Calculated properties

Formula, Case, Functional, Remark, "Co 2p3/2 binding energy (referenced to the Fermi level, calibrated to one measured line) [eV]"
"bare CoSi2(111), ending in a Si-Co-Si trilayer", "surface Co atom (bonded to 7 Si, and to Zr of the adsorbate; 0.6 Å below the adsorbate-free surface's top heavy atom; one of 3 alike) beside intact adsorbed ZrCp(NMe2)3, coverage 0.91 per nm²", r2SCAN ΔSCF on r2SCAN+rVV10 geometries, "its lab check passed, but had no case like this; partly dissociated, with a bond stretched by over 18%; its calibration, in a metal, may not carry over", 778.37